{"compound": "gas-phase abstraction Rh(MeCp)(chd) + OH → Rh(cyclo[CH2CHCHCHCHCH])(MeCp) + H2O", "system": "chd: 1,3-cyclohexadiene", "method": "ωB97X-D3(BJ)", "partial atomic charge (Hirshfeld) on Rh in product 1 [e]": 0.30, "length of the new oxygen–hydrogen bond in the second reaction product [Å]": 0.96, "BO_Mayer(O–H) of the new bond in product 2": 1.00, "Hirshfeld charge of the oxygen atom in the second product [e]": -0.33}